DFT results

In3Pb (Cmmm), on the lattice of In3Ga by GGA-PBEsol -> average distance from each atom to its closest neighbor 3.077 Å, average Pb-site bond length (12 nearest neighbors) 3.273 Å